Calculated properties

| Formula | Space group | Case | Functional | Remark | Result |
|---|---|---|---|---|---|
| trigonal Hg₃ZnS₂Te₂ | P3m1 | - | r²SCAN | - | calculated band gap 0.0 eV |
| Nb3Mn5Co3Zn | P3m1 | - | r²SCAN | doubtful | density of states within about 0.4 eV of the Fermi level 0.978 states/eV per atom; spin polarisation near the Fermi level -13.43 %; largest spin moment on one atom 2.423 μB |
| tetragonal Mg₇MnO₈ | P4/mmm | -0.5% [110] uniaxial strain | rigid-ion Morse (force field) | - | energy relative to the unstrained cell 0.189 meV/atom; uniaxial stress, positive in tension -1.246 GPa |
| triclinic Mg₄ZnSSe₄ | P1 | - | BLYP | - | calculated smallest direct gap 2.720 eV |
| orthorhombic CaSn₂Te₃ | Immm | - | WC | doubtful: it includes the strain energy of another functional's geometry | energy of formation -0.7 eV/atom |
| tetragonal MoFe₂Ni₅ | I4/mmm | - | r²SCAN | doubtful | net moment 0.7 μB/atom |
| hexagonal Hf₂MoSe₄Te₂ | P-6m2 | - | r²SCAN+rVV10 | - | density of states within about 0.2 eV of the Fermi level 0.247 states/eV per atom |
| monoclinic Sr₂ZrSnO₆ | C2/m | - | rigid-ion Morse (force field) | - | lowest optical phonon at the zone centre (negative if imaginary) 45.95 cm⁻¹ |